Simulation summary

Crystal & Symmetry & System & Functional & Result \\
\hline
cubic gold (Au) & Fm$\bar{3}$m, no. 225 & W diffusion by exchange with a vacancy, substituting for Au, as a complex with a vacant Au site & RPBE on r2SCAN geometries & magnetic moment of W (in the lowest state) 0.98 μB \\
cubic iridium (Ir) & Fm$\bar{3}$m, no. 225 & W impurity on the (111) surface, W substituting for an edge Ir atom of the close-packed B-type step (triangular microfacet) on unreconstructed vicinal (332), terrace width 12.5 Å, one W per 8.1 Å of step & r2SCAN+rVV10 on rescaled PBEsol geometries & magnetic moment of W 0.0 μB \\
CuAl2 & I4/mcm & W on Al's site, θ phase structure, 96-site supercell & DFT-r2SCAN & magnetic moment of W 0.00 μB \\